First-principles data

According to HSE06, Cs2YbCl4 in I4/mmm (remark: 4f levels left out) has a theoretical energy band gap of 6.40 eV. According to r2SCAN, Cd3Zn2S5 in Imm2 has a theoretical energy band gap of 1.82 eV. According to LDA, a (001)-cut slab of magnesium arsenide MgAs2 (about 8 Å thick, with Bi for the outermost As) has a theoretical energy band gap of 0.79 eV. According to HSE06, the silver gold mercury sulfide AgAu3Hg4S4 in P-1, triclinic has a theoretical energy band gap of 1.48 eV. At the HISS level, a (11-20) slab of ordered In0.75Ga0.25P0.25Sb0.75 in R3m, rhombohedral (8.8 Å film) shows a theoretical energy band gap of 1.63 eV. At the HSE06 level, the rubidium nickel oxide Rb3NiO2 in P4_2/mnm, tetragonal shows a theoretical energy band gap of 2.36 eV. According to HSE06, a (11-20) slab of yttrium lutetium scandium oxide Y2LuScO6 in P-6m2, hexagonal (7.2 Å film) has a theoretical energy band gap of 4.12 eV. At the HSE06 level, the (010) surface of La3Ni4Ga2 in C2/m (8.4 Å film) shows a theoretical energy band gap of 0.00 eV. According to HSE06, ordered Ba0.5Ca0.5PtGa in P-3m1, trigonal has a theoretical energy band gap of 0.00 eV. At the r2SCAN level, ordered Mg0.4Cd0.1Hg0.5S0.2Se0.8 in Pm, monoclinic shows a theoretical energy band gap of 0.48 eV. At the HSE06 level, Co1 Cr6 Nb2 Ni1 Ta2 in P2/m, monoclinic shows a theoretical energy band gap of 0.00 eV. At the HSE06 level, a (100) slab of LuPtAl intermetallic in Pnma, orthorhombic (10.0 Å film) shows a theoretical energy band gap of 0.00 eV. According to HSE06, a (0001) slab of ordered Sn0.5Ge0.5 in P6_3/mmc, hexagonal (14.1 Å film, hydrogen-capped) has a theoretical energy band gap of 0.41 eV. According to HSE06, a (10-11) slab of Rh2Ni3 intermetallic in R-3m, rhombohedral (6.7 Å film) has a theoretical energy band gap of 0.00 eV. According to HSEsol, an atomically thin sheet of Bi1 S2 Sb3 Te4 in Pm, monoclinic (1 layer) has a theoretical energy band gap of 1.16 eV. At the HISS level, a (100) slab of Co3Pt4Ni intermetallic in I4/mmm, tetragonal (7.5 Å film) shows a theoretical energy band gap of 0.00 eV.